Calculated properties

compound & space group & system & theory & result \\
\hline
Pb$_6$Rh$_6$Eu & Cmcm, no. 63 & - & PBE+U & net magnetic moment 0.5 μB per atom \\
vanadium dioxide fluoride (VO$_2$F) & P4/mmm, no. 123 & in the unit cell of NbO$_2$F & r²SCAN & mean distance to the nearest neighbour 1.956 Å; mean distance from the V site to its 6 nearest neighbours 1.966 Å \\